r²SCAN+rVV10 predicts that titanium azide trichloride in P-1 has a convex hull distance ΔE_hull of 268 meV per atom, a cohesion energy of 4.24 eV atom⁻¹ and a volumetric mass density of 2.36 g/cm3.